Compound  Symmetry  Case  Functional  Bader charge of the Cd atom (defect charge 0) [e]  Bader charge of the Cd atom (defect charge -1) [e]
GaAl3P4  P-43m  Cd on Al's site, an ordered alloy  r2SCAN  0.60  0.59